DFT results

Crystal	Space group	Case	Functional	Remark	Result	experiment
NiCN$_{2}$	Cmcm	-	HSE06	-	calculated maximum bandgap in the neighbourhood of the Fermi energy 3.185 eV; calculated HOMO-LUMO gap 3.185 eV; largest on-site spin moment 1.564 μB	-
RbKS	Pnma	As-for-S substitution (As$_{\mathrm{S}}$), 1/8 substitution	PBEsol	doubtful	calculated maximum bandgap in the neighbourhood of the Fermi energy 1.339 eV	-
Sc$_{3}$Ga$_{2}$Al$_{3}$P$_{8}$	Cmm2	-	PBE0	-	calculated maximum bandgap in the neighbourhood of the Fermi energy 2.365 eV; calculated HOMO-LUMO gap 2.365 eV	-
Zn6SeTe5	Pmm2	-	DD-RSH-CAM	-	calculated maximum bandgap in the neighbourhood of the Fermi energy 2.338 eV; calculated HOMO-LUMO gap 2.338 eV	-
YCuSTe	R$\bar{3}$m	-	vdW-DF2	-	calculated maximum bandgap in the neighbourhood of the Fermi energy 1.132 eV; calculated HOMO-LUMO gap 1.132 eV	-
La2YLuO6	R3	neutral Y-on-La antisite (site 1 of 2), 30-atom cell	BLYP	-	calculated maximum bandgap in the neighbourhood of the Fermi energy 4.068 eV; calculated HOMO-LUMO gap 4.068 eV	-
YSeF	Pnma	neutral H interstitial (H$_{\mathrm{i}}$), 24-atom simulation cell	HSEsol	-	calculated maximum bandgap in the neighbourhood of the Fermi energy 0.972 eV; calculated HOMO-LUMO gap 0.647 eV; total spin magnetic moment of the cell 0.996 μB; largest on-site spin moment 0.194 μB	-
Pd$_{3}$ZnO$_{6}$	Cmmm	-	HSE06	-	calculated maximum bandgap in the neighbourhood of the Fermi energy 1.085 eV; calculated HOMO-LUMO gap 1.085 eV	-
Ba$_{7}$F$_{12}$Cl$_{2}$	P$\bar{6}$	neutral Cl vacancy defect (Vac$_{\mathrm{Cl}}$) (15-fold site), 42-atom simulation cell	r2SCAN+D3(BJ)-ATM	-	calculated maximum bandgap in the neighbourhood of the Fermi energy 4.756 eV; calculated HOMO-LUMO gap 0.997 eV	-
Ga5AlP5As	P1	Te substituting for P (site 5 of 5), 1 in 10	HSE06	-	calculated maximum bandgap in the neighbourhood of the Fermi energy 0.688 eV; calculated HOMO-LUMO gap 0.000 eV	-
orthorhombic BaSi$_{2}$	-	-	LDA	-	calculated maximum bandgap in the neighbourhood of the Fermi energy 0.755 eV; calculated HOMO-LUMO gap 0.755 eV	band gap 1.3 eV (orthorhombic, BaSi2 type, 300 K, indirect; one of two listed values)
CsRbTe$_{3}$	Cc	-	revPBE0	-	calculated maximum bandgap in the neighbourhood of the Fermi energy 1.833 eV; calculated HOMO-LUMO gap 1.833 eV	-
InSnVBr$_{6}$	P312	Hg-for-In substitution (Hg$_{\mathrm{In}}$), 1/6 substitution	HSE06	-	calculated maximum bandgap in the neighbourhood of the Fermi energy 2.170 eV; total spin magnetic moment of the cell 11 μB; largest on-site spin moment 2.436 μB	-
BMg3N3	P4/mmm	substitutional copper on the boron site, 1 in 8	SCAN0	doubtful: a hybrid seldom loses a moment, so this one has probably kept a false state from its start	calculated maximum bandgap in the neighbourhood of the Fermi energy 2.535 eV; calculated HOMO-LUMO gap 0.000 eV; total spin magnetic moment of the cell 0.000 μB; largest on-site spin moment 0.000 μB	-
MgNiO2	Pmmm	-	DD-RSH-CAM	-	calculated maximum bandgap in the neighbourhood of the Fermi energy 5.452 eV; calculated HOMO-LUMO gap 5.452 eV; largest on-site spin moment 1.812 μB	-
Cd$_{2}$HgS$_{3}$	P1	-	HISS	-	calculated maximum bandgap in the neighbourhood of the Fermi energy 1.940 eV; calculated HOMO-LUMO gap 1.940 eV	-